MgO5Si2 (#60) by r2SCAN → mean atomic volume 11.0 Å^3/atom